crystal, space group, method, density of states within about 0.2 eV of the Fermi level [states/eV per atom]
Na2ScBiSb, "P4/nmm, tetragonal", DFT (PBEsol), 0.911